According to HSE06, C substituting for Ba (C$_{Ba}$) in tetragonal perovskite barium titanium oxide (atoms exchanged with reservoirs of the pure elements) (remark: the perfect host is probably unstable at 0 K; not checked against measurements) has an E$_{form}$ (E$_{F}$ at midgap) of 5.10 eV, a thermodynamically stable charge state at E$_{F}$ = E$_{VBM}$ + E$_{g}$/2 of 2 e, a formation energy at the VBM for charge state +2 of 1.74 eV and a formation energy at the VBM for charge state 0 of 8.32 eV.
At the HSE06 level, F substituting for Ge (F$_{Ge}$) in zinc-blende Ge$_{0.5}$Si$_{0.5}$ (space group F$\bar{4}$3m) (atoms exchanged with reservoirs of the pure elements) (remark: not checked against measurements) shows an E$_{form}$ (E$_{F}$ at midgap) of 0.13 eV, a thermodynamically stable charge state at E$_{F}$ = E$_{VBM}$ + E$_{g}$/2 of -1 e, a formation energy at the VBM for charge state +1 of -0.05 eV, a formation energy at the VBM for charge state 0 of 0.13 eV and a formation energy at the VBM for charge state -1 of 0.68 eV.
At the r²SCAN with HSE06 band edges level, In substituting for Ti (In$_{Ti}$) in cubic strontium titanium oxide (atoms exchanged with reservoirs of the pure elements) (remark: not checked against measurements) shows an E$_{form}$ (E$_{F}$ at midgap) of 6.26 eV and a thermodynamically stable charge state at E$_{F}$ = E$_{VBM}$ + E$_{g}$/2 of -1 e.
At the r²SCAN with HSE06 band edges level, Cr substituting for Si (Cr$_{Si}$) in 4H-carborundum (space group P6$_{3}$mc) (Wyckoff site 2b, CN = 4 (C), d$_{avg}$ = 1.89 Å, elemental reservoirs) (remark: not checked against measurements) shows an E$_{form}$ (E$_{F}$ at midgap) of 2.39 eV and a thermodynamically stable charge state at E$_{F}$ = E$_{VBM}$ + E$_{g}$/2 of 0.00 e.
At the HSE06 level, As substituting for Zr (As$_{Zr}$) in ZrO$_{2}$ (zirconium oxide) (space group P4$_{2}$/nmc) (atoms exchanged with reservoirs of the pure elements) (remark: a hybrid suits this metal reservoir poorly; not checked against measurements) shows an E$_{form}$ (E$_{F}$ at midgap) of 7.59 eV, a thermodynamically stable charge state at E$_{F}$ = E$_{VBM}$ + E$_{g}$/2 of 1 e, a formation energy at the VBM for charge state +1 of 4.72 eV and a formation energy at the VBM for charge state -1 of 11.56 eV.
At the r²SCAN+rVV10 with HSE06 band edges level, Mo substituting for W (Mo$_{W}$) in 2H-tungsten(IV) selenide (space group P6$_{3}$/mmc) (atoms exchanged with reservoirs of the pure elements) (remark: not checked against measurements) shows an E$_{form}$ (E$_{F}$ at midgap) of -0.44 eV and a thermodynamically stable charge state at E$_{F}$ = E$_{VBM}$ + E$_{g}$/2 of 0.00 e.
According to r²SCAN+rVV10 with HSE06 band edges, interstitial Si in 1T-HfS2 (space group P-3m1) (with the pure elements as reservoirs) (remark: a lower state may be missing; the guest may have taken a host atom's site; not checked against measurements) has an E$_{form}$ (E$_{F}$ at midgap) of 0.54 eV and a thermodynamically stable charge state at E$_{F}$ = E$_{VBM}$ + E$_{g}$/2 of 2 e.
According to rev-vdW-DF2 with HSE06 band edges, B substituting for Hf (B$_{Hf}$) in ordered Hf$_{0.5}$Zr$_{0.5}$O$_{2}$ (space group P2$_{1}$) (ordered alloy, elemental reference states for all atomic chemical potentials) (remark: not checked against measurements) has an E$_{form}$ (E$_{F}$ at midgap) of 5.32 eV and a thermodynamically stable charge state at E$_{F}$ = E$_{VBM}$ + E$_{g}$/2 of -1 e.
According to HSE06, Sb substituting for Si (Sb$_{Si}$) in beta-trisilicon tetranitride (space group P6$_{3}$/m) (atoms exchanged with reservoirs of the pure elements) (remark: not checked against measurements) has an E$_{form}$ (E$_{F}$ at midgap) of 6.76 eV, a thermodynamically stable charge state at E$_{F}$ = E$_{VBM}$ + E$_{g}$/2 of 1 e, a formation energy at the VBM for charge state +1 of 3.88 eV, a formation energy at the VBM for charge state -1 of 9.69 eV and a formation energy at the VBM for charge state -3 of 19.80 eV.
According to r²SCAN with HSE06 band edges, Sb substituting for Zr (Sb$_{Zr}$) in Pb$_{2}$ZrTiO$_{6}$ (lead zirconate titanate 50/50) (space group R3m) (atoms exchanged with reservoirs of the pure elements) (remark: not checked against measurements) has an E$_{form}$ (E$_{F}$ at midgap) of 6.35 eV and a thermodynamically stable charge state at E$_{F}$ = E$_{VBM}$ + E$_{g}$/2 of 1 e.
According to HSE06, Na on Ce's site in ceria (CeO2) (space group Fm-3m) (with the pure elements as reservoirs) (remark: a hybrid suits this metal reservoir poorly; not checked against measurements) has an E$_{form}$ (E$_{F}$ at midgap) of 10.60 eV, a thermodynamically stable charge state at E$_{F}$ = E$_{VBM}$ + E$_{g}$/2 of -3 e, a formation energy at the VBM for charge state +1 of 10.61 eV, a formation energy at the VBM for charge state 0 of 11.30 eV and a formation energy at the VBM for charge state -3 of 16.04 eV.
According to HSE06, Be on Ta's site in B-Ta2O5 (space group C2/c) (with the pure elements as reservoirs) (remark: a hybrid suits this metal reservoir poorly; not checked against measurements) has an E$_{form}$ (E$_{F}$ at midgap) of 6.04 eV, a thermodynamically stable charge state at E$_{F}$ = E$_{VBM}$ + E$_{g}$/2 of -3 e and a formation energy at the VBM for charge state -3 of 13.18 eV.
According to HSE06, B substituting for Ge (B$_{Ge}$) in rhombohedral germanium monotelluride (atoms exchanged with reservoirs of the pure elements) (remark: not checked against measurements) has an E$_{form}$ (E$_{F}$ at midgap) of 2.38 eV, a thermodynamically stable charge state at E$_{F}$ = E$_{VBM}$ + E$_{g}$/2 of 1 e, a formation energy at the VBM for charge state +1 of 2.02 eV, a formation energy at the VBM for charge state 0 of 2.45 eV and a formation energy at the VBM for charge state -1 of 3.14 eV.
At the rev-vdW-DF2 with HSE06 band edges level, Cd substituting for Y (Cd$_{Y}$) in cubic yttrium(III) oxide (8a site, 6-fold coordinated by O, average neighbour distance 2.28 Å, with elemental reservoirs) (remark: not checked against measurements) shows an E$_{form}$ (E$_{F}$ at midgap) of 6.62 eV and a thermodynamically stable charge state at E$_{F}$ = E$_{VBM}$ + E$_{g}$/2 of -1 e.
At the r²SCAN with HSE06 band edges level, Mo substituting for Al (Mo$_{Al}$) in CuAu-ordered Ga$_{0.5}$Al$_{0.5}$As (ordered alloy, elemental reference states for all atomic chemical potentials) (remark: not checked against measurements) shows an E$_{form}$ (E$_{F}$ at midgap) of 2.99 eV and a thermodynamically stable charge state at E$_{F}$ = E$_{VBM}$ + E$_{g}$/2 of 1 e.
According to r²SCAN with HSE06 band edges, interstitial F in MgO (space group Fm-3m) (with the pure elements as reservoirs) (remark: a lower state may be missing; not checked against measurements) has an E$_{form}$ (E$_{F}$ at midgap) of 1.48 eV and a thermodynamically stable charge state at E$_{F}$ = E$_{VBM}$ + E$_{g}$/2 of -1 e.